Simulation summary

At the vdW-DF-C09 level, strontium pyrophosphate (space group C2/m) (remark: doubtful: it includes the strain energy of another functional's geometry) shows a formation enthalpy of -2.8 eV/atom.
According to r2SCAN+rVV10, V4CrIr5 (space group P4/mmm) (remark: doubtful: it includes the strain energy of another functional's geometry) has a formation enthalpy of -0.4 eV/atom.
At the DFT (r2SCAN) level, CaAl2Te4 (space group I422) shows a formation enthalpy of -0.9 eV/atom.
According to DFT-PBEsol, Sc5Ir4Ga (space group P4/mmm) has a formation enthalpy of -0.9 eV/atom.
At the DFT (r2SCAN) level, Ge4Sn3Si3C6 (space group Cm) shows a formation enthalpy of 0.5 eV/atom.
At the N12 level, Zr5Ga3 (space group I4/mcm) (remark: doubtful: it includes the strain energy of another functional's geometry) shows a formation enthalpy of -0.6 eV/atom.
At the DFT-PBEsol level, Mn3Au4 (space group I4/mmm) (remark: not the ground state) shows a formation enthalpy of 0.1 eV/atom.
At the DFT-PBEsol level, Ba2SH2 (space group P-3m1) shows a formation enthalpy of -1.2 eV/atom.
According to DFT (r2SCAN), ZrTi2AgN (space group P4/mmm) has a formation enthalpy of -0.8 eV/atom.
At the PET-MAD-S 1.6 (machine-learned potential) level, Sc4GeBiTe2 (space group P2/m) shows a formation enthalpy of -1.2 eV/atom.
According to hybrid DFT (HSE06), CaMgSi2P4 (space group I-4) (remark: doubtful: it includes the strain energy of another functional's geometry) has a formation enthalpy of -0.6 eV/atom.
At the AM05 level, A15 trimolybdenum silicide shows a formation enthalpy of -0.4 eV/atom. In the lab, it shows a formation enthalpy of -0.293 eV/atom.
According to OFR2, Y3IrCu2Al3 (space group P-62m) has a formation enthalpy of -0.6 eV/atom.
At the DFT (r2SCAN) level, ReWCr10 (space group P-1) (remark: doubtful: the reference from which the result counts may be unsound) shows a formation enthalpy of 0.2 eV/atom.
According to vdW-DF3-opt2, CaRu2GeAs (space group I4mm) (remark: doubtful: it includes the strain energy of another functional's geometry) has a formation enthalpy of -0.6 eV/atom.
According to DFT-PBEsol, KNaCd2Sb2 (space group P-3m1) has a formation enthalpy of -0.3 eV/atom.
At the optB86b-vdW level, Sn4Cd2Te5S (space group Cmmm) (remark: doubtful: it includes the strain energy of another functional's geometry) shows a formation enthalpy of -0.3 eV/atom.
According to DFT-PBEsol, CaC2-type yttrium dicarbide has a formation enthalpy of -0.2 eV/atom. When it is measured, the formation enthalpy is -26 kcal/mol (298.15 K).
According to DFT-PBEsol, TiAl4 (space group I4/m) has a formation enthalpy of -0.2 eV/atom.
At the MS-PBEl level, CsKNa2Te2 (space group P-3m1) (remark: doubtful: it includes the strain energy of another functional's geometry) shows a formation enthalpy of -1.0 eV/atom.
At the DFT (r2SCAN) level, Be3HgTe2S2 (space group Cmm2) shows a formation enthalpy of -0.5 eV/atom.
According to DFT-PBEsol, LaCoPdP2 (space group P4/nmm) has a formation enthalpy of -1.1 eV/atom.
According to DFT-PBEsol, SrMgAgZn (space group R3m) has a formation enthalpy of -0.2 eV/atom.
At the DFT-PBEsol level, Ni3CuAl6 (space group P3m1) shows a formation enthalpy of -0.5 eV/atom.